Computed values

α-aluminum oxide (R-3c, No. 167), Si substituting for Al paired with Mg substituting for Al (Si_Al–Mg_Al), charge -1, spin 1/2, about C1 symmetry, nucleus: O with 3 Al at 1.79 to 1.92 Å, 2.32 Å from the atom with the most spin | r2SCAN on HSE06 geometries (remark: this charge is never the stable one) | ¹⁷O CQ: 2.20 MHz | spin density integrated over the atom's Voronoi cell: 0.080 electrons
rutile TiO2 (P42/mnm), Ir on Ti's site, charge +2, spin 3/2, about D2h symmetry, nucleus: O with 3 Ti at 1.93 to 2.00 Å, 3.5 Å from the atom with the most spin, mean of 4 alike | HSE06 (remark: the sign means little, as η is near 1) | ¹⁷O CQ: 1.53 MHz | η: 0.97